Formula & Space group & System & Theory & Remark & Result \\
\hline
monoclinic LiAlSe₂O₈ & No. 12 & - & SevenNet-0 (machine-learned potential) & - & frequency of the lowest Γ-point optical mode (negative values denote imaginary frequencies) -62.28 cm⁻¹ \\
LaCuO3 & R-3c & +2.4% uniaxial strain along [11-20] & DFT-PBEsol & - & frequency of the lowest Γ-point optical mode (negative values denote imaginary frequencies) 89.55 cm⁻¹ \\
orthorhombic Zn₃S₂Se & No. 44 & - & Stillinger-Weber (force field) & - & frequency of the lowest Γ-point optical mode (negative values denote imaginary frequencies) 115.1 cm⁻¹ \\
Mg2Hg2ZnS5 & R3m & -1.5% biaxial strain in the (11-20) plane & DFT-r2SCAN & - & frequency of the lowest Γ-point optical mode (negative values denote imaginary frequencies) 16.84 cm⁻¹ \\
cubic MgNiCuZn & No. 216 & P = 2.5 GPa & DFT-PBEsol & - & frequency of the lowest Γ-point optical mode (negative values denote imaginary frequencies) 146.1 cm⁻¹ \\
tetragonal MgPtPd₂ & No. 123 & (001) in-plane biaxial strain of +1% & DFT-HSE06 & - & frequency of the lowest Γ-point optical mode (negative values denote imaginary frequencies) 115.8 cm⁻¹ \\
monoclinic ordered Zn₀.₅Hg₀.₅O & No. 15 & (001) biaxial strain, ε∥ = -4.5%, ε⊥ = 0 & DFT-PBEsol & - & frequency of the lowest Γ-point optical mode (negative values denote imaginary frequencies) 39.92 cm⁻¹ \\
orthorhombic Nb₆TaAl & No. 65 & - & DFT-PBEsol & - & frequency of the lowest Γ-point optical mode (negative values denote imaginary frequencies) 106.3 cm⁻¹; dimensionless electron–phonon coupling λel-ph 0.867; conduction-electron mean free path at 300 K 2.455 nm \\
CsAuF6 & R-3m & - & DFT-r2SCAN & - & frequency of the lowest Γ-point optical mode (negative values denote imaginary frequencies) -42.51 cm⁻¹; average ε∞ 2.366; orientationally averaged refractive index in the long-wavelength limit 1.538; double refraction (ne − no) 0.018 \\
cubic Ar & No. 223 & P = 6 GPa & HSE06+D3 & doubtful: two programs disagree under rVV10 & frequency of the lowest Γ-point optical mode (negative values denote imaginary frequencies) 66.86 cm⁻¹ \\
orthorhombic InAlB₂P₄ & No. 25 & P = 10 GPa & DFT (LDA) & - & frequency of the lowest Γ-point optical mode (negative values denote imaginary frequencies) 74.44 cm⁻¹ \\
orthorhombic K₂SnBrI₃ & No. 71 & - & PET-OMat-S (machine-learned potential) & - & frequency of the lowest Γ-point optical mode (negative values denote imaginary frequencies) -48.59 cm⁻¹ \\
MoPt2-type WPt₂ & - & uniaxially strained by -2.25% along [100], zero transverse strain & DFT-HSE06 & - & frequency of the lowest Γ-point optical mode (negative values denote imaginary frequencies) 118.2 cm⁻¹ \\
Cd3SnSe4 & I-42m & on the lattice of Cd3ZnSe4 & DFT-HSE06 & - & frequency of the lowest Γ-point optical mode (negative values denote imaginary frequencies) -41.73 cm⁻¹ \\
CsK2AsO4 & I-42m & at 10 GPa & DFT-PBEsol & - & frequency of the lowest Γ-point optical mode (negative values denote imaginary frequencies) 39.96 cm⁻¹; average ε∞ 2.986; orientationally averaged refractive index in the long-wavelength limit 1.728; double refraction (ne − no) -0.008 \\
trigonal Y₂CN₂O₂ & No. 164 & (0001) in-plane biaxial strain of +1.5% & DFT-r2SCAN & - & frequency of the lowest Γ-point optical mode (negative values denote imaginary frequencies) 121.4 cm⁻¹; orientation-averaged phonon thermal conductivity at 300 K 7.600 W m⁻¹ K⁻¹; κph(300 K) perpendicular to the c axis 8.623 W m⁻¹ K⁻¹; lattice contribution to the c-axis thermal conductivity at 300 K 5.553 W m⁻¹ K⁻¹; average κL at 300 K (isotopically pure) 7.602 W m⁻¹ K⁻¹ \\